Nb2 Ni3 Si4 in #164 was studied in MACE-MPA-0 (machine-learned potential), where its lowest optical phonon at the zone centre (negative if imaginary) equals 56.12 cm⁻¹.
Within BEEF-vdW, Nb3MoRu2 in P4/mmm is found to have a lowest optical phonon at the zone centre (negative if imaginary) of 88.91 cm⁻¹.